Calculated properties

When Al on Zr's site next to interstitial F in monoclinic ZrO2 (P21/c) (charge -1, spin 1/2, about C1 symmetry, nucleus: Zr with 8 O at 2.05 to 2.36 Å, 2.23 Å from the atom with the most spin) is calculated with PBEsol on HSE06 geometries (remark: this charge is never the stable one), the quadrupole interaction constant eQV_zz/h for zirconium-91 is 24.0 MHz and the net spin within the atom's Voronoi cell is -0.011 electrons.

When Sc on the Hf site complexed with a H interstitial defect in hafnium zirconate (No. 7) (polar orthorhombic phase, Hf and Zr in alternate (001) planes, charge -1, spin 1/2, about C1 symmetry, nucleus: Zr with 7 O at 2.04 to 2.29 Å, 3.55 Å from the atom with the most spin) is calculated with r2SCAN on HSE06 geometries (remark: not checked against measurements; this charge is never the stable one), the quadrupole interaction constant eQV_zz/h for zirconium-91 is 20.4 MHz.

We ran PBEsol on HSE06 geometries on Zr on the Si site complexed with a native O interstitial in alpha-quartz silicon(IV) oxide (charge +1, spin 1/2, about C1 symmetry, nucleus: Zr with 6 O at 1.89 to 2.52 Å, part of the defect, 2.32 Å from the atom with the most spin) and found that its quadrupole interaction constant eQV_zz/h for zirconium-91 is -65.3 MHz and its net spin within the atom's Voronoi cell is -0.004 electrons.

When N on O's site next to Zr on Hf's site in monoclinic HfO2 (P21/c) (charge +2, spin 1/2, on the O site with 3 Hf at a mean 2.08 Å, about C1 symmetry, nucleus: Zr with 6 O at 2.04 to 2.28 Å and 1 N at 2.15 Å, part of the defect, 2.15 Å from the atom with the most spin) is calculated with DD-PBE0 on HSE06 geometries, the quadrupole interaction constant eQV_zz/h for zirconium-91 is 44.7 MHz and the net spin within the atom's Voronoi cell is -0.006 electrons.